First-principles data

| Compound | Space group | Case | Method | Remark | Result | lab value |
|---|---|---|---|---|---|---|
| In1 Te4 V1 | P-6m2 | antiferromagnetic order between adjacent (10-10) planes | PBE+D3(BJ) | - | volume 26.5 Å³ per atom | - |
| Ba2 O6 Sn1 Ti1 | Pmm2 | +0.8% uniaxial strain parallel to [001] | PBE | doubtful | hole mass (harmonic mean over directions) 1.176 m_e | - |
| Ge1 N4 Si2 | P21/m | biaxial ε∥ = +1.6%, (001) plane | PBE | - | longest distance from Ge to its first shell of neighbours 1.885 Å; strain normal to the (001) plane -1.194 % | - |
| C1 N3 Ta2 W2 | Cm | - | LDA | doubtful: it includes the strain energy of another functional's geometry | formation energy -0.52 eV per atom | - |
| Nb1 S8 Ta1 W2 | P-6m2 | - | rev-vdW-DF2 | - | volume 18.7 Å³ per atom | - |
| Al2PAs | Ima2 | - | PET-OMAD-S (machine-learned potential) | - | shear modulus (Hill average) 38.68 GPa; Young's modulus (Hill average) 99.20 GPa; highest zone-centre vibration of the computed cell 409.8 cm⁻¹; energy relative to the R3m order -0.911 meV/atom | - |
| Au1 Cl4 In1 | C2/m | at 1 GPa | PBE+D3(BJ) | - | lattice constant a 11.38 Å; lattice constant b 3.780 Å; lattice constant c 6.898 Å; density 5.170 g/cm³; mean distance to the nearest neighbour 2.557 Å; shortest distance from Au to its first shell of neighbours 2.677 Å | - |
| Nd4 O8 Pb1 Sr1 | Amm2 | - | HSE06 | - | largest spin moment on one atom 2.893 μB | - |
| Mo1 S4 W1 | P-6m2 | (0001)-plane biaxial strain: +1%, cell clamped out of plane | GFN1-xTB (tight binding) | doubtful: it relaxed to a cell whose proportions differ from the given one's by over 8% | calculated smallest direct gap 1.002 eV | unstrained Mo0.5W0.5S2 (alloy, P63/mmc): smallest direct gap = 1.86 eV (300 K, A exciton transition energy, exciton binding not added) |
| Ni1 Pt1 Si1 | F-43m | - | PBE | - | lattice constant a 5.545 Å; density 10.98 g/cm³; mean distance to the nearest neighbour 2.401 Å | - |
| Cd2HgS2Se | P3m1 | - | Stillinger-Weber (force field) | - | shear modulus (Hill average) 31.94 GPa; Young's modulus (Hill average) 81.51 GPa; elastic constant C11 106.5 GPa; elastic constant C12 39.38 GPa; elastic constant C13 36.12 GPa; elastic constant C33 109.9 GPa | - |
| Mo2 S3 Se1 | Pmm2 | - | HSE06 | - | calculated smallest direct gap 1.704 eV | - |
| NbWMo6 | Pmmm | +1.2% uniaxial strain along [100] | PBE | - | volume 16.2 Å³ per atom | - |
| Au1 Pd4 Sc1 Zn2 | R-3m | - | PBE | - | density of states within about 0.2 eV of the Fermi level 0.467 states/eV per atom | - |
| B2 N1 P1 | P3m1 | at 1.5 GPa | r2SCAN+D3(BJ) | - | volume 9.7 Å³ per atom | - |
| Al4 Ga1 Sb5 | R3m | - | PBEsol | - | electron effective mass 0.07 electron masses | - |
| pre-perovskite PbTiO3 | - | - | r2SCAN | - | hole mass (harmonic mean over directions) 1.106 m_e | - |
| Mg1 N2 Sn1 | R3m | biaxial ε∥ = +2%, (11-20) plane | LDA | - | lowest optical phonon at the zone centre (negative if imaginary) 115.0 cm⁻¹ | - |
| Cl3 I3 Rb2 Se1 | R3m | at 4 GPa | PBEsol | doubtful | electron effective mass 0.25 electron masses | - |
| Cu1 Ge1 S1 Se1 | Pmn21 | - | rev-vdW-DF2 | - | formation energy -0.25 eV per atom | - |
| Hf2 N5 Ti3 | R-3m | +2% uniaxial strain parallel to [0001] | PBEsol | - | volume 10.3 Å³ per atom | - |
| Al5 As4 P1 | I-4 | biaxial ε∥ = -4.5%, (001) plane | PBE+D3(BJ) | - | calculated smallest direct gap 1.357 eV | - |
| V2MnB2 | Pnnm | - | PBE | - | formation energy -0.68 eV per atom | - |
| Cs4 F12 Hg1 Ni3 | R-3m | - | PBE | - | largest spin moment on one atom 1.706 μB | - |